{"formula": "Mn4Sb2AsP", "sg": "P-3m1", "xc": "SevenNet-0 (machine-learned potential)", "GH [GPa]": 25.29, "Hill-averaged Young's modulus [GPa]": 68.34, "second-order elastic constant C11 [GPa]": 129.6, "second-order elastic constant C12 [GPa]": 94.63, "second-order elastic constant C13 [GPa]": 55.74, "second-order elastic constant C33 [GPa]": 74.97}